DFT results

Task: estimate the PET-OMAD-S (machine-learned potential) result for Al₅PSb₄ (I4̄, no. 82) (biaxial ε∥ = -2.4%, (001) plane).
Answer: Tr(κL)/3 at room temperature 20.56 W/m·K, lattice thermal conductivity perpendicular to the c axis at room temperature 20.58 W/m·K, c-axis phonon thermal conductivity κph at room temperature 20.52 W/m·K and isotropic average of the lattice thermal conductivity tensor at room temperature in the absence of isotopic disorder 20.79 W/m·K

Q: What does PET-MAD-S 1.6 (machine-learned potential) give for AlBNP (P3m1, no. 156)?
A: The Tr(κL)/3 at room temperature is 199.1 W/m·K, the lattice thermal conductivity perpendicular to the c axis at room temperature is 234.9 W/m·K, the c-axis phonon thermal conductivity κph at room temperature is 127.6 W/m·K and the isotropic average of the lattice thermal conductivity tensor at room temperature in the absence of isotopic disorder is 203.9 W/m·K.